Formula  System  Functional  Remark  Ga segregation energy relative to the film centre, negative when favourable [eV per Ga]
free-standing (101) slab of tetragonal (P42/nmc) ZrO2 with 6 cation layers  orientation given for a 3.6 × 3.6 × 5.2 Å bulk cell, uncapped, gallium doping in the outermost cation plane, 2 Ga in place of Zr with 1 oxygen vacancy per 45 Å² cell  LDA on r2SCAN+rVV10 geometries  the same calculation in r2SCAN+rVV10 missed its lab check; the doped film is only metastable with the dopants in the middle  -0.466